formula & case & measured & functional & DOS near EF (about ±0.4 eV) [states/eV per atom] & largest local spin magnetic moment μ_spin [μB] & energy difference ΔE with respect to the unstrained lattice [meV/atom] & shear stress component [GPa] \\
\hline
CuAu-I-type MnPd & +1.5% shear strain between [100] and [001] & unstrained MnPd (CuAuI type, P4/mmm): ordered moment = 4.4 μB (for Mn, 298 K, neutron diffraction) & DFT (PBE) & 0.464 & 3.823 & 0.924 & 1.349 \\